Calculated properties

1. amorphous SiO2 with 4.1 OH/nm², reaction O-H* + MoOCl4 → O-MoCl4(OH)*, 1.45 nm² surface unit cell, gas-phase pressure of 10 Pa: transition-state theory on rev-vdW-DF2//r2SCAN+rVV10 (remark: this method missed its lab check on sticking probabilities; one patch of a glass that a learned potential made; the product can fall back, so it assumes a further step that takes 1 s; the product is barely a minimum; the slab has a lower form; with estimated vibrations) log10(net TOF / s⁻¹) at 150 °C, without competing reactions -12.7, log10(net TOF / s⁻¹) at 250 °C, without competing reactions -13.0, log10(net TOF / s⁻¹) at 350 °C, without competing reactions -13.2, log10(net TOF / s⁻¹) at 450 °C, without competing reactions -13.4